{"formula": "isolated neutral Ta–Bi diatomic system", "case": "lowest electronic state found, head-on collision, by centre-of-mass energy", "xc": "scalar-relativistic Hartree-Fock", "remark": "not checked against measurements", "closest-approach distance at 300 eV [Å]": 1.041, "closest-approach distance at 1000 eV [Å]": 0.787, "closest-approach distance at 3000 eV [Å]": 0.592}
{"formula": "aqueous conversion of [Zr(H2PO2)(OH)3(H2O)2] (distorted octahedral, singlet, ligand bound by 1 O) to [Zr(H2PO2)(OH)3(H2O)] (trigonal bipyramidal, singlet, ligand bound by 1 O)", "case": "balanced by liquid water; ligand, in any protonation state: hypophosphite", "xc": "PBE0-D3(BJ)/SMD//B3LYP-D4 with no outer waters", "remark": "not checked against measurements", "Gibbs energy change under standard-state conditions at 25 °C [kJ mol⁻¹]": 18.9}
{"formula": "free-standing (001) slab of polar orthorhombic (Pca21) HfO2 with 2 cation layers", "case": "polar axis c, with 2 H2O taken up on each face and 1 × (H⁺ taken off on the positive face and H⁺ added on the negative face) per 26 Å² cell", "xc": "PBEsol on r²SCAN+rVV10 geometries", "remark": "not checked against measurements; sensitive to the arrangement of H", "vacuum level of the positively polarized surface relative to the negatively polarized surface [eV]": -0.16}
{"formula": "reaction acac* → CH3C(CH)O* + CH3CO* on Al/Co-terminated CoAl(110)", "case": "acac: acetylacetonate", "xc": "r²SCAN+rVV10//rev-vdW-DF2", "remark": "the same calculation in rev-vdW-DF2 missed its lab check; the slab's lower magnetic state isn't used", "Ea from the adsorbed reactant [eV]": 0.81}
{"formula": "an O vacancy with added H near the interface of amorphous SiO2 on amorphous InGaZnO4 (model 2)", "case": "2.1 Å into the amorphous InGaZnO4 from interface 2", "xc": "HISS", "remark": "one site in one model; one charge is only metastable; the glass itself may hold the carrier; the passivant doesn't stay bonded at the defect; its depth differs with its charge; the same calculation in HSE06 missed its lab check", "(+3/+1) charge transition level above the VBM of amorphous InGaZnO4 [eV]": 3.61}
{"formula": "one Ti atom on free-standing pristine monolayer GaS", "case": "at the transition state for passing through", "xc": "r²SCAN+rVV10", "remark": "the highest hop lies on one face, not in the crossing", "normal distance to the central plane of the 2D layer [Å]": 3.88, "electrons lost by Ti according to Bader charge analysis [e]": 0.97, "Hirshfeld moment on Ti [μ_B]": 2.53, "net spin magnetization [μ_B]": 4, "shortest titanium–sulfur distance [Å]": 2.55, "deformation energy of the sheet [eV]": 0.66}
{"formula": "Al2Lu", "sg": "Fd-3m", "case": "lutetium atoms randomly occupying aluminum lattice sites, 5.9 per 100 lattice sites, or 9% of the Al sites, atoms at rest, averaged over directions", "xc": "PBEsol + Kubo-Greenwood", "remark": "not checked against measurements", "ρ0 [μΩ cm]": 125, "residual electrical resistivity normalized by defect concentration [μΩ cm per % of sites]": 21}
{"formula": "the gas-phase abstraction Ni(EtCp)2 + OH → Ni(cyclo[C(CHCH3)CHCHCHCH])(EtCp) + H2O", "xc": "r²SCAN-D4//ωB97X-D3(BJ)", "remark": "the same calculation in ωB97M-V missed its lab check on activation energies", "activation enthalpy at 298 K relative to the separated reactants on the doublet surface [kJ mol⁻¹]": -83.6}
{"formula": "amorphous SiCN:H with a hydrogen content of 39 at.% (simulation cell Si36N22C28H54)", "case": "reaction Si-N + H2O → Si-OH + H-N of one molecule with one Si-N bond, at one 1.79 Å bond picked for a low product, with the attacked Si bonded to 4 N, and the leaving N to 3 Si at angles of 112° and 127° to the bond", "xc": "rev-vdW-DF2 on r²SCAN+rVV10 geometries", "remark": "the same calculation in r2SCAN+rVV10 missed its lab check on reaction energies; the glass is a bond-switching model", "net reaction energy E_rxn (reference: molecule in vacuum and empty glass matrix, negative values favorable) [eV]": -1.43}
{"formula": "gas-phase dissociative electron attachment e⁻ + ZnCl(dmae) → Zn(dmae) + Cl⁻", "case": "dmae: 2-dimethylaminoethoxo", "xc": "r²SCAN-D4//ωB97X-D3(BJ)", "remark": "not checked against measurements", "0 K thermochemical limit for the reaction [eV]": 1.09}
{"formula": "gaseous BHF2", "xc": "PBE0-D3(BJ)", "R(B-H), central atom-ligand [Å]": 1.190, "R(B-F), central atom-ligand [Å]": 1.313, "intrinsic atomic orbital charge on the central B [e]": 0.71, "net Bader charge on the B center [e]": 2.28}
{"formula": "gas-phase reaction MoF6 + N2H4 → Mo(NH2NH)F5 + HF", "xc": "transition-state theory with Eckart tunneling on PBE0-D3(BJ)//ωB97X-D3(BJ)", "remark": "the same calculation in ωB97M-V missed its lab check on rates", "log10 of the bimolecular rate constant in cm³/(molecule·s) at 100 °C (high-pressure limit)": -17.7, "log10 of the bimolecular rate constant in cm³/(molecule·s) at 200 °C (high-pressure limit)": -16.9, "log10 of the bimolecular rate constant in cm³/(molecule·s) at 300 °C (high-pressure limit)": -16.3, "log10 of the bimolecular rate constant in cm³/(molecule·s) at 400 °C (high-pressure limit)": -15.9}